Simulation summary

Q: What does HSE06 give for MgMnPt₂ [#47] (uniaxially strained by +2.25% along [110]) (remark: doubtful)?
A: The E_strain is 3.602 meV/atom.

Q: What does HSE06 give for MgCd2Ge3As6 [C2]?
A: The calculated energy gap is 0.00 eV.

Q: What does LAK give for LaRuZn [#187] (remark: doubtful: it includes the strain energy of another functional's geometry)?
A: The E_f is -0.21 eV atom⁻¹.

Q: What does WC give for NiCu₂In [#123]?
A: The density of states within about 0.2 eV of the Fermi energy is 0.483 states/eV per atom and the average Fermi velocity is 5.980 10⁵ m/s.